Computed values

dissociation step AlH(N(CH$_{3}$)$_{3}$)(ad) → AlH(ad) + N(CH$_{3}$)$_{3}$(ad) on the Mo(110) slab; r2SCAN+rVV10//rev-vdW-DF2 (remark: the same calculation in rev-vdW-DF2 missed its lab check); E$_{a}$ from the adsorbed reactant 1.43 eV
[Co(C$_{2}$O$_{4}$)(OH)(H$_{2}$O)$_{3}$]- (solvent: water), octahedral, quartet, ligand bound by 2 carboxyl O; ligand, in any protonation state: oxalate; ωB97M-V/SMD//B3LYP-D4 with 12 explicit outer waters; total intrinsic atomic orbital (IAO) charge on the outer waters -0.22 e
zinc-blende AlAs, Ti$_{i}$; HSE (remark: a lower state may be missing; a further charge may be stable; this method missed its lab check); highest stable charge state 2 e; lowest charge state that is stable 0.00 e
Rh (Fm$\bar{3}$m), freestanding 1.14 nm (100) film, 6 atomic layers, with 6.9 N atoms/nm² adsorbed in an ordered layer on the top face; PBEsol on rescaled r2SCAN geometries (remark: not checked against measurements); E$_{ads}$ per N atom (vs. ½ N$_{2}$, negative = exothermic, ZPE excluded) -0.81 eV
Mo adatom on Mo/Si-terminated A15 Mo3Si(100), ideal cut, lowest-energy termination; GGA-PBEsol (remark: not checked against measurements); effective formation energy with chemical potentials set by the stoichiometric bulk crystal at 300 °C 1.37 eV
gaseous tBu-amd, name: the neutral radical of the N,N'-di-tert-butylacetamidinato ligand; ωB97X-D3(BJ); shortest C–H bond length 1.097 angstrom; longest C–H bond length 1.102 angstrom; minimum bond length d$_{min}$(C–C) 1.521 angstrom; longest bond distance R(C–C) 1.539 angstrom; shortest C–N bond length 1.316 angstrom; longest C–N bond length 1.467 angstrom
the gas-phase dissociative electron attachment e⁻ + AlH3(NMe3) → AlH3⁻ + NMe3; ωB97M-V//ωB97X-D3(BJ) (remark: not checked against measurements); reaction threshold energy from thermochemistry at 0 K 1.11 eV
corundum (Al$_{2}$O$_{3}$), Se$_{O}$, net spin 1 μB at charge +3 and 0 μB at charge +2, in a metastable form at charge +3 and +2; HISS (remark: one charge is never the lowest (negative U)); mass-weighted lattice relaxation ΔQ between the +3 and +2 charge states 8.65 amu^½ Å; largest shift in atomic position between the relaxed +3 and +2 charge states 0.96 angstrom
isolated AlN(10$\bar{1}$0) slab of 2 cation planes built from the P6_3mc wurtzite phase, bare; PBEsol on r2SCAN+rVV10 geometries (remark: not checked against measurements; it may have no barrier to the lower form; only metastable); surface energy (mean of both faces) 2.21 J m⁻²; energy above the bulk wurtzite phase (P63mc) 1062.9 meV per cation; magnitude of the vacuum-level step across the film 0.00 eV
gas-phase negative ion formation via e⁻ + W(O)H$_{2}$ → W(O)H⁻ + H; PBE0-D3(BJ)//ωB97X-D3(BJ) (remark: not checked against measurements); reaction threshold energy from thermochemistry at 0 K 1.92 eV
unpassivated germanium (100) in the p(2×2) tilted-dimer structure, Mo atom (in C5MoO5; bonded to 5 C, and to 2 Ge of the surface) of reacted Mo(CO)6 (split into C5MoO5 (on Ge) and CO (on Ge)), coverage 0.78 per nm²; HSE06 ΔSCF on r2SCAN+rVV10 geometries (remark: not checked against measurements; other products may be lower; less sure for a transition metal in a compound); core-level Mo 3d5/2 binding-energy shift (relative to Mo bonded to 6 C in gaseous hexacarbonylmolybdenum) -1.69 eV
Cl at an interstitial site in amorphous In-Ga-Zn oxide (In:Ga:Zn = 3:2:1 at. ratio), at a site where it rests at charge -1 as a chloride ion, with Cl bonded to In at 2.56 Å, Zn at 2.64 Å, In at 2.94 Å, Fermi level at the conduction band minimum, against ½Cl2; DD-PBE0 (remark: a learned potential made the glass; not checked against measurements; one site in one model); formation energy of the defect in the -1 charge state -1.01 eV
InGaZnO$_{4}$ (P2/m), H$_{i}$–Zn$_{Ga}$ pair, Ga and Zn ordered in rows, charge +1, spin 1/2, about C1 symmetry, nucleus: H with 1 O at 0.97 Å, part of the defect, 3.55 Å from the atom with the most spin; HSE; weakest principal component of the ¹H hyperfine interaction -1.12 MHz; ¹H hyperfine parameter A$_{2}$ (principal values ordered by magnitude) -1.56 MHz; ¹H A-tensor principal component of greatest magnitude 2.62 MHz
C (Fd$\bar{3}$m), Co$_{C}$, in its lowest form at each charge; HSE; E(0/-) - E$_{VBM}$ 3.30 eV; pressure derivative of the (0/-1) level position above the valence-band maximum 6 meV/GPa; pressure coefficient of the energy separation from the (0/-1) level up to the CBM 0 meV/GPa
gas-phase reaction Al(CH3CH(CH3)O)(C2H5)2 → Al(CH3CH(CH3)O)(C2H5) + C2H5; rev-vdW-DF2//PBE0-D3(BJ) (remark: not checked against measurements); heat of reaction, ΔH, at 298 K 294.9 kJ/mol
WC (P$\bar{6}$m2), suspended 0.43 nm diameter [2$\bar{1}$$\bar{1}$0]-oriented nanowire, 4 atoms per repeat, as W2C2, 300 K, current along the wire; RPBE on rescaled r2SCAN geometries (remark: not checked against measurements; partly reconstructed from the ideal cut); Sharvin conductance 2.99 G₀; ballistic conductance per unit area 1.59 ×10¹⁵ S/m²; ballistic conductance per area normalized to the bulk value 5.79; CRTA conductivity divided by the bulk value at identical τ 7.60
ScSi (Cmcm), Si_Sc–V_Sc defect complex; r2SCAN + transition-state theory with r2SCAN vibrations (remark: this method missed its lab check on diffusion in compounds; its lowest form is 2 × Sc vacancy plus Si interstitial; a lower path may exist); log10 of the defect diffusion coefficient along the a axis in cm²/s at 300 °C -17.9
Al-terminated θ-CuAl$_{2}$(001) with one Cu atom 1.0 Å below the surface replaced by O, O relaxes off the site; RPBE on rescaled rev-vdW-DF2 geometries (remark: the same calculation in rev-vdW-DF2 missed its lab check on pure metals; reference state: metastable, as the impurity lies lower away from the site); seg. energy (ref. like site at depth 3.5 Å, negative favors this site) -1.32 eV
hydroxylated monoclinic HfO$_{2}$($\bar{1}$11) with 2.3×10¹⁴ cm⁻² terminal and 2.3×10¹⁴ cm⁻² bridging OH groups, reaction O-HfCl3* + H2O → O-HfCl2(OH)* + HCl (co-reactant's ligand exchange; following O-H* + HfCl4 → O-HfCl3* + HCl; the grafted Hf is bonded to two O and one OH of the surface), 1.31 nm² cell; r2SCAN+rVV10; ZPE shift of the initial-state adsorption energy (before reaction) 0.12 eV; ZPE(separated products) − ZPE(separated reactants) -0.04 eV
diamond cubic Si (Fd-3m), Ge on Si's site next to interstitial C, charge -1, spin 1/2, about Cs symmetry, nucleus: Si with 1 C at 1.80 Å, 2 Si at 2.32 Å and 1 Ge at 2.47 Å, 3.02 Å from the atom with the most spin; r2SCAN on HSE06 geometries (remark: the isotropic part lacks core polarization); isotropic HFCC of ²⁹Si -67.4 MHz; b(²⁹Si) (A∥ = a + 2b) -1.16 MHz
bare TiN(100) surface, C atom (bonded to 3 H and N; one of 8 alike) of intact adsorbed Hf(NMe2)4, coverage 0.86 per nm²; PBEsol ΔSCF on r2SCAN+rVV10 geometries (remark: its lab check passed, but had no case like this; the hole is probably overscreened in this small cell); binding energy E$_{b}$ of the carbon 1s level with respect to the Fermi energy after calibration to one experimental line 286.44 eV
H atom loss from gaseous Si$_{3}$H$_{8}$ to form SiH(SiH$_{3}$)$_{2}$; r2SCAN-D4//ωB97X-D3(BJ) (remark: not checked against measurements); bond cleavage energy at 0 K 3.48 eV
adsorbed Cu cluster of 4 atoms on alpha-cristobalite SiO$_{2}$ (101) having 4.9 Si-CH$_{3}$ terminations per nm², lowest flat-lying form; r2SCAN+rVV10 (remark: the flat form isn't level); minimum intra-cluster Cu-Cu bond length 2.24 angstrom; min. distance to a surface hydrogen atom 1.90 angstrom; overall charge state of the cluster from Bader charge analysis 0.09 e; net spin magnetization of the cluster by Hirshfeld partitioning 0.0 μB; E$_{adh}$, frozen free-cluster reference (positive = bound) 1.17 eV
In-Ga-Zn oxide (amorphous, 1:3:6 metal atomic ratio), hydroxyl's H at interstitial H (charge +1); r²SCAN (remark: such values missed their lab check, which had only other elements; a learned potential made the glass; some sites aren't minima in HSE06; some sites include a lasting rearrangement of the glass); size of the quadrupole coupling C_Q of ²H (mean over the 3 sites where its O is bonded to 3 Zn) 0.195 MHz